Computed values

pyroxene CaGe2O6Zn | HSE06 | calculated band gap 4.55 eV
Ag16B8BiGa7S32 [No. 1], no spin | r2SCANh | calculated band gap 2.29 eV